DFT results

PBEsol predicts that ZnIr3Nb2 (P4/mmm) (using the Mn2Ir3Zn cell parameters) has a mean distance to the closest neighbouring atom of 2.581 angstrom and an average of the 12 shortest interatomic distances from the Nb site of 2.663 angstrom. r2SCAN predicts that Al3InBAs5 (R3m) (shear strain of +0.75% between the [11-20] and [1-100] directions) has a mean distance to the closest neighbouring atom of 2.366 angstrom, a shortest As–neighbor distance in the first coordination shell of 2.078 angstrom and a longest center-to-vertex distance in the As coordination polyhedron of 2.617 angstrom. r2SCAN gives Al2Ni5Mg (I4/mmm) (using the MgPt5Al2 cell parameters) a mean distance to the closest neighbouring atom of 2.624 angstrom and an average of the 12 shortest interatomic distances from the Ni site of 2.789 angstrom. r2SCAN gives Pb2AuPt (R-3m) (remark: doubtful) a mean distance to the closest neighbouring atom of 2.866 angstrom. PBEsol gives CeScNi2Bi2 (P-4m2) (on the lattice of LaCeNi2Bi2) a mean distance to the closest neighbouring atom of 2.831 angstrom and an average of the 4 shortest interatomic distances from the Sc site of 2.809 angstrom. r2SCAN gives Al3NiFe2 (P4/mmm) (using the Fe2IrAl3 cell parameters) a mean distance to the closest neighbouring atom of 2.500 angstrom and an average of the 14 shortest interatomic distances from the Ni site of 2.681 angstrom. PBEsol predicts that Cu5Ag2Al (C2/m) (using the AlNi2Cu5 cell parameters) has a mean distance to the closest neighbouring atom of 2.491 angstrom and an average of the 12 shortest interatomic distances from the Ag site of 2.521 angstrom. HSE06 predicts that SnCdPb2Te4 (R3m) (-0.5% uniaxial deformation along [0001]) (remark: doubtful: the cell may not be fully relaxed) has a mean distance to the closest neighbouring atom of 3.151 angstrom, a shortest Cd–neighbor distance in the first coordination shell of 3.055 angstrom and a longest center-to-vertex distance in the Cd coordination polyhedron of 3.104 angstrom. r2SCAN+D3(BJ) gives NbS2 (P63/mmc) (-3% uniaxial strain along [11-20], other dimensions held) a mean distance to the closest neighbouring atom of 2.456 angstrom, a shortest S–neighbor distance in the first coordination shell of 2.454 angstrom and a longest center-to-vertex distance in the S coordination polyhedron of 2.473 angstrom. r2SCAN predicts that AlMo2N (P63/mmc) (using the Mo2CrN cell parameters) has a mean distance to the closest neighbouring atom of 2.317 angstrom and an average of the 12 shortest interatomic distances from the Al site of 2.818 angstrom. r2SCAN predicts that ordered Ga0.25Al0.75As0.5P0.5 (Pm) (-4.5% [010] uniaxial strain, lateral dimensions fixed) has a mean distance to the closest neighbouring atom of 2.353 angstrom, a shortest Al–neighbor distance in the first coordination shell of 2.335 angstrom and a longest center-to-vertex distance in the Al coordination polyhedron of 2.429 angstrom. r2SCAN+D3(BJ) gives PtZrS4 (P2/m) ((100)-plane biaxial strain: +2%, cell clamped out of plane) a mean distance to the closest neighbouring atom of 2.457 angstrom, a shortest Zr–neighbor distance in the first coordination shell of 2.572 angstrom and a longest center-to-vertex distance in the Zr coordination polyhedron of 2.574 angstrom. r2SCAN gives Fe3Co4Mn3 (P3m1) (on the lattice of Fe3Co4Pd3) a mean distance to the closest neighbouring atom of 2.540 angstrom and an average of the 12 shortest interatomic distances from the Mn site of 2.631 angstrom. r2SCAN predicts that CoPtO2 delafossite (+3% [0001] uniaxial strain, lateral dimensions fixed) has a mean distance to the closest neighbouring atom of 1.951 angstrom, a shortest O–neighbor distance in the first coordination shell of 1.917 angstrom and a longest center-to-vertex distance in the O coordination polyhedron of 2.053 angstrom. PBEsol gives ordered Al2S2Se0.5Te0.5 (C2/m) (using the Ga4S4SeTe cell parameters) a mean distance to the closest neighbouring atom of 2.371 angstrom and an average of the 5 shortest interatomic distances from the Al site of 2.527 angstrom. r2SCAN predicts that Sc4As2SbSe (P2/m) ((001)-plane biaxial strain: +3.6%, cell clamped out of plane) has a mean distance to the closest neighbouring atom of 2.822 angstrom, a shortest As–neighbor distance in the first coordination shell of 2.785 angstrom and a longest center-to-vertex distance in the As coordination polyhedron of 2.819 angstrom. HSE06 gives LaScAg2Cd2As4 (P3m1) (on the lattice of LaScAg2Cd2P4) a mean distance to the closest neighbouring atom of 2.674 angstrom and an average of the 7 shortest interatomic distances from the As site of 2.754 angstrom. r2SCAN gives Y2ScZn6Al6 (Fmmm) (+2.4% uniaxial strain along [001], other dimensions held) a mean distance to the closest neighbouring atom of 2.590 angstrom, a shortest Y–neighbor distance in the first coordination shell of 3.081 angstrom and a longest center-to-vertex distance in the Y coordination polyhedron of 3.428 angstrom. HSE06+D3 gives ScSiSe3 (P-31m) (using the ScSiTe3 cell parameters) a mean distance to the closest neighbouring atom of 2.418 angstrom and a mean first-shell distance at the Se site of 2.336 angstrom. r2SCAN gives AlCo2Si2 (P-3m1) (shear strain of +3.38% between the [1-100] and [11-20] directions) a mean distance to the closest neighbouring atom of 2.264 angstrom, a shortest Co–neighbor distance in the first coordination shell of 2.246 angstrom and a longest center-to-vertex distance in the Co coordination polyhedron of 2.730 angstrom. r2SCAN+D3(BJ) gives GaSeBr7 (Pc) (+2% uniaxial strain along [100], other dimensions held) a mean distance to the closest neighbouring atom of 2.340 angstrom, a shortest Br–neighbor distance in the first coordination shell of 2.328 angstrom and a longest center-to-vertex distance in the Br coordination polyhedron of 2.354 angstrom. HSE06 gives ordered Sr0.2Ba0.8Se0.8S0.2 (Immm) (using the SrPb4Se4S cell parameters) a mean distance to the closest neighbouring atom of 3.027 angstrom and an average of the 6 shortest interatomic distances from the Ba site of 3.091 angstrom. PBEsol gives InAgS2 (P3m1) (using the AgInSe2 cell parameters) a mean distance to the closest neighbouring atom of 2.515 angstrom and an average of the 4 shortest interatomic distances from the S site of 2.634 angstrom. HSE06 predicts that ordered Mg0.6Hg0.4S0.2Te0.8 (R3m) (+3% [1-100] uniaxial strain, lateral dimensions fixed) has a mean distance to the closest neighbouring atom of 2.747 angstrom, a shortest Te–neighbor distance in the first coordination shell of 2.789 angstrom and a longest center-to-vertex distance in the Te coordination polyhedron of 2.854 angstrom.